Calculated properties

Calculations on Pca2₁ ZrO2 with 9.38% Sr on cation sites, compensated by vacancies on 4.69% of O sites (zero stress, single Zr29Sr3O61 SQS, single domain, axis 1 ∥ long axis, axis 3 ∥ P (fluorite reference)) with r2SCAN+rVV10 (remark: not checked against measurements) yield a C44 of 66 GPa, a C55 of 54 GPa and a C66 of 78 GPa.
Calculations on o-HfO2 (Pca2₁, polar) with 3.12% of O sites vacant and uncompensated (single-domain (001)-oriented film, -2% biaxial strain, Hf32O62 supercell, axis 1 along the long axis, axis 3 along the polarization referenced to fluorite) with r2SCAN+rVV10 (remark: not checked against measurements) yield a C44 of 102 GPa, a C55 of 110 GPa and a C66 of 159 GPa.
Calculations on Ge-substituted Pca2₁ Hf0.5Zr0.5O2, 6.25% of cation sites ((001) layer strained biaxially by -3%, random alloy modelled by a single Hf15Zr15Ge2O64 SQS, no domain walls, long axis as 1 and polarization direction as 3, fluorite taken as the nonpolar reference) with LDA (remark: not checked against measurements) yield a C44 of 95 GPa, a C55 of 100 GPa and a C66 of 144 GPa.
Calculations on Sn-substituted Pca2₁ Hf0.5Zr0.5O2, 6.25% of cation sites (zero stress, single Hf15Zr15Sn2O64 SQS, single domain, axis 1 ∥ long axis, axis 3 ∥ P (fluorite reference)) with HSE (remark: not checked against measurements) yield a C44 of 93 GPa, a C55 of 75 GPa and a C66 of 123 GPa.
With GGA-PBEsol, we obtain for Pca2₁ Hf0.5Zr0.5O2 with 6.25% Gd on cation sites, compensated by vacancies on 1.56% of O sites ((111) layer strained biaxially by +3%, random alloy modelled by a single Hf15Zr15Gd2O63 SQS, no domain walls, long axis as 1 and polarization direction as 3, fluorite taken as the nonpolar reference) (remark: not checked against measurements) a C44 of 67 GPa, a C55 of 20 GPa and a C66 of 65 GPa.
Calculations on polar orthorhombic (Pca21) ZrO2 with Bi on 18.8% of the cation sites and compensating vacancies on 4.69% of the O sites (stress-free, one quasi-random Zr26Bi6O61 cell, single domain, axis 1 the long one and 3 along the polarization as counted from fluorite) with r2SCAN+rVV10 (remark: not checked against measurements; a more distorted form of the stress-free polar phase is lower) yield a C44 of 71 GPa, a C55 of 33 GPa and a C66 of 84 GPa.
Calculations on polar orthorhombic (Pca21) ZrO2 with Zn on 3.12% of the cation sites and compensating vacancies on 1.56% of the O sites ((111) film at -2% biaxial strain, one quasi-random Zr31ZnO63 cell, single domain, axis 1 the long one and 3 along the polarization as counted from fluorite) with r2SCAN+rVV10 (remark: not checked against measurements) yield a C44 of 83 GPa, a C55 of 87 GPa and a C66 of 122 GPa.
With r²SCAN, we obtain for polar o-HfO2 co-doped with cation-site V (6.25%) and anion-site N (3.12%) (zero stress, single Hf30V2O62N2 SQS, single domain, axis 1 ∥ long axis, axis 3 ∥ P (fluorite reference)) (remark: not checked against measurements) a C44 of 89 GPa, a C55 of 75 GPa and a C66 of 121 GPa.
Calculations on Pca2₁ ZrO2 with 6.25% Y on cation sites, compensated by vacancies on 1.56% of O sites ((001) layer strained biaxially by -3%, random alloy modelled by a single Zr30Y2O63 SQS, no domain walls, long axis as 1 and polarization direction as 3, fluorite taken as the nonpolar reference) with GGA-PBEsol (remark: not checked against measurements) yield a C44 of 79 GPa, a C55 of 84 GPa and a C66 of 128 GPa.
Calculations on Pca2₁ ZrO2 with 3.12% Ni on cation sites, compensated by vacancies on 1.56% of O sites (zero stress, single Zr31NiO63 SQS, single domain, axis 1 ∥ long axis, axis 3 ∥ P (fluorite reference)) with GGA-PBEsol (remark: not checked against measurements) yield a C44 of 76 GPa, a C55 of 77 GPa and a C66 of 109 GPa.
With LDA, we obtain for polar orthorhombic (Pca21) ZrO2 ((001) film at -2% biaxial strain, single domain, axis 1 the long one and 3 along the polarization as counted from fluorite) (remark: not checked against measurements) a C44 of 90 GPa, a C55 of 104 GPa and a C66 of 149 GPa.
Calculations on polar orthorhombic (Pca21) Hf0.5Zr0.5O2 with Y on 6.25% of the cation sites, Ge on 3.12% of the cation sites and compensating vacancies on 1.56% of the O sites (stress-free, one quasi-random Zr15Hf14Y2GeO63 cell, single domain, axis 1 the long one and 3 along the polarization as counted from fluorite) with GGA-PBEsol (remark: not checked against measurements) yield a C44 of 67 GPa, a C55 of 63 GPa and a C66 of 106 GPa.
Calculations on Pca2₁ Hf0.5Zr0.5O2 with 6.25% La on cation sites, compensated by vacancies on 1.56% of O sites ((001) layer strained biaxially by +3%, random alloy modelled by a single Hf15Zr15La2O63 SQS, no domain walls, long axis as 1 and polarization direction as 3, fluorite taken as the nonpolar reference) with LDA (remark: not checked against measurements) yield a C44 of 78 GPa, a C55 of 56 GPa and a C66 of 86 GPa.
Calculations on polar Pca2₁ HfO2 with cation-site fractions of 6.25% In and 6.25% Ta (zero stress, single Hf28In2Ta2O64 SQS, single domain, axis 1 ∥ long axis, axis 3 ∥ P (fluorite reference)) with r2SCAN+rVV10 (remark: not checked against measurements) yield a C44 of 97 GPa, a C55 of 95 GPa and a C66 of 136 GPa.
Calculations on polar orthorhombic (Pca2_1) ZrO2, Y on 6.25% of cation sites, Sc on 6.25% of cation sites, compensating O vacancies on 3.12% of O sites (zero stress, single Zr28Y2Sc2O62 SQS, single domain, axis 1 ∥ long axis, axis 3 ∥ P (fluorite reference)) with LDA (remark: not checked against measurements; a more distorted form of the stress-free polar phase is lower) yield a C44 of 66 GPa, a C55 of 64 GPa and a C66 of 95 GPa.
Calculations on polar orthorhombic (Pca21) HfO2 with Sr on 6.25% of the cation sites and compensating vacancies on 3.12% of the O sites, with the dopants filling adjacent cation planes in turn, normal to the polar phase's b axis (zero stress, Hf30Sr2O62 supercell, single domain, axis 1 ∥ long axis, axis 3 ∥ P (fluorite reference)) with r²SCAN (remark: not checked against measurements) yield a C44 of 88 GPa, a C55 of 69 GPa and a C66 of 108 GPa.
With LDA, we obtain for Pca2₁ HfO2 with 3.12% Ba on cation sites, compensated by vacancies on 1.56% of O sites ((001) layer strained biaxially by -1%, random alloy modelled by a single Hf31BaO63 SQS, no domain walls, long axis as 1 and polarization direction as 3, fluorite taken as the nonpolar reference) (remark: not checked against measurements) a C44 of 95 GPa, a C55 of 99 GPa and a C66 of 137 GPa.
Calculations on polar orthorhombic (Pca2_1) HfO2, La on 6.25% of cation sites, Al on 6.25% of cation sites, compensating O vacancies on 3.12% of O sites (zero stress, single Hf28La2Al2O62 SQS, single domain, axis 1 ∥ long axis, axis 3 ∥ P (fluorite reference)) with r2SCAN+rVV10 (remark: not checked against measurements; the polar phase is strongly distorted) yield a C44 of 66 GPa, a C55 of 57 GPa and a C66 of 85 GPa.
With r2SCAN+rVV10, we obtain for polar orthorhombic (Pca21) Hf0.5Zr0.5O2 with S on 3.12% of the anion sites (zero stress, single Hf16Zr16O62S2 SQS, single domain, axis 1 ∥ long axis, axis 3 ∥ P (fluorite reference)) (remark: not checked against measurements) a C44 of 79 GPa, a C55 of 94 GPa and a C66 of 131 GPa.
Calculations on polar orthorhombic (Pca21) Hf0.5Zr0.5O2 with Ti on 18.8% of the cation sites (stress-free, one quasi-random Hf13Zr13Ti6O64 cell, single domain, axis 1 the long one and 3 along the polarization as counted from fluorite) with r²SCAN (remark: not checked against measurements) yield a C44 of 79 GPa, a C55 of 46 GPa and a C66 of 101 GPa.
With LDA, we obtain for Ge-substituted Pca2₁ ZrO2, 6.25% of cation sites ((111) layer strained biaxially by -2%, random alloy modelled by a single Zr30Ge2O64 SQS, no domain walls, long axis as 1 and polarization direction as 3, fluorite taken as the nonpolar reference) (remark: not checked against measurements) a C44 of 80 GPa, a C55 of 76 GPa and a C66 of 120 GPa.
Calculations on Pca2₁ HfO2 with 3.12% Sr on cation sites, compensated by vacancies on 1.56% of O sites ((111) layer strained biaxially by -1%, random alloy modelled by a single Hf31SrO63 SQS, no domain walls, long axis as 1 and polarization direction as 3, fluorite taken as the nonpolar reference) with LDA (remark: not checked against measurements) yield a C44 of 94 GPa, a C55 of 98 GPa and a C66 of 134 GPa.
With r²SCAN, we obtain for Pca2₁ Hf0.5Zr0.5O2 with 6.25% Al on cation sites, compensated by vacancies on 1.56% of O sites ((111) layer strained biaxially by +1%, random alloy modelled by a single Hf15Zr15Al2O63 SQS, no domain walls, long axis as 1 and polarization direction as 3, fluorite taken as the nonpolar reference) (remark: not checked against measurements) a C44 of 72 GPa, a C55 of 41 GPa and a C66 of 87 GPa.
Calculations on Si-doped polar orthorhombic (Pca2_1) HfO2 with Si on 3.12% of the cation sites and uncompensated vacancies on 1.56% of the O sites (zero stress, single Hf31SiO63 SQS, single domain, axis 1 ∥ long axis, axis 3 ∥ P (fluorite reference)) with LDA (remark: not checked against measurements) yield a C44 of 94 GPa, a C55 of 93 GPa and a C66 of 134 GPa.
Calculations on polar orthorhombic (Pca21) HfO2 with Tb on 12.5% of the cation sites and compensating vacancies on 3.12% of the O sites (stress-free, one quasi-random Hf28Tb4O62 cell, single domain, axis 1 the long one and 3 along the polarization as counted from fluorite) with GGA-PBEsol (remark: not checked against measurements) yield a C44 of 74 GPa, a C55 of 54 GPa and a C66 of 100 GPa.
Calculations on polar Pca2₁ Hf0.5Zr0.5O2 with cation-site fractions of 12.5% Gd and 12.5% Ta (zero stress, single Hf12Zr12Gd4Ta4O64 SQS, single domain, axis 1 ∥ long axis, axis 3 ∥ P (fluorite reference)) with LDA (remark: not checked against measurements) yield a C44 of 86 GPa, a C55 of 88 GPa and a C66 of 128 GPa.
With GGA-PBEsol, we obtain for polar Pca2₁ ZrO2 with cation-site fractions of 12.5% In and 12.5% Ta (zero stress, single Zr24In4Ta4O64 SQS, single domain, axis 1 ∥ long axis, axis 3 ∥ P (fluorite reference)) (remark: not checked against measurements) a C44 of 78 GPa, a C55 of 75 GPa and a C66 of 111 GPa.
With HSE, we obtain for Pca2₁ ZrO2 with 6.25% Co on cation sites, compensated by vacancies on 3.12% of O sites (zero stress, single Zr30Co2O62 SQS, single domain, axis 1 ∥ long axis, axis 3 ∥ P (fluorite reference)) (remark: not checked against measurements) a C44 of 76 GPa, a C55 of 63 GPa and a C66 of 100 GPa.
Calculations on polar orthorhombic (Pca21) Hf0.75Zr0.25O2 with Ga on 6.25% of the cation sites and compensating vacancies on 1.56% of the O sites (stress-free, one quasi-random Hf23Zr7Ga2O63 cell, single domain, axis 1 the long one and 3 along the polarization as counted from fluorite) with r²SCAN (remark: not checked against measurements) yield a C44 of 79 GPa, a C55 of 65 GPa and a C66 of 105 GPa.
With LDA, we obtain for Pca2₁ ZrO2 with 3.12% Ba on cation sites, compensated by vacancies on 1.56% of O sites ((111) layer strained biaxially by -2%, random alloy modelled by a single Zr31BaO63 SQS, no domain walls, long axis as 1 and polarization direction as 3, fluorite taken as the nonpolar reference) (remark: not checked against measurements) a C44 of 87 GPa, a C55 of 95 GPa and a C66 of 124 GPa.
With r²SCAN, we obtain for Pca2₁ ZrO2 with 6.25% Sc on cation sites, compensated by vacancies on 1.56% of O sites ((001) layer strained biaxially by -3%, random alloy modelled by a single Zr30Sc2O63 SQS, no domain walls, long axis as 1 and polarization direction as 3, fluorite taken as the nonpolar reference) (remark: not checked against measurements) a C44 of 83 GPa, a C55 of 93 GPa and a C66 of 136 GPa.
Calculations on Ti-substituted Pca2₁ HfO2, 6.25% of cation sites ((001) layer strained biaxially by -1%, random alloy modelled by a single Hf30Ti2O64 SQS, no domain walls, long axis as 1 and polarization direction as 3, fluorite taken as the nonpolar reference) with LDA (remark: not checked against measurements) yield a C44 of 96 GPa, a C55 of 104 GPa and a C66 of 152 GPa.